{"formula": "Cd₂BeO₃", "sg": "Imm2", "xc": "DFT-HSE06", "computed band gap [eV]": 1.9}
{"formula": "Hg2SSe", "sg": "P-4m2", "case": "on the lattice of Cd2SSe", "xc": "HSE12", "computed band gap [eV]": 0.3}
{"formula": "Ti₂SSeTe₂", "sg": "P3m1", "case": "biaxial ε_∥ = -3.6%, (0001) plane", "xc": "OFR2", "computed band gap [eV]": 0.0}
{"formula": "Pb₂Br₂ICl", "sg": "Pm", "xc": "DFT (LDA)", "computed band gap [eV]": 2.2}